First-principles data

HSE gives O vacancy with added F near the amorphous Al₂O₃/amorphous In₃GaZn₂O₈ interface (z = 1.3 Å into amorphous In₃GaZn₂O₈, with z = 0 at interface 1) (remark: one site in one model; a nearby site is lower; a lower state of another sort isn't counted; a lower structure may be missing; not checked against measurements) an E_b(F) referenced to F interstitial 5.9 Å inside a-In₃GaZn₂O₈, bound > 0, E_F = E_V of a-In₃GaZn₂O₈ of 1.34 eV, a binding energy versus interstitial F 5.9 Å into amorphous In₃GaZn₂O₈, positive if bound, E_F at the center of the a-In₃GaZn₂O₈ band gap of 1.34 eV and an energy to release F to an interstitial site 5.9 Å into amorphous In₃GaZn₂O₈, Fermi level at the CBM of amorphous In₃GaZn₂O₈ of 1.34 eV.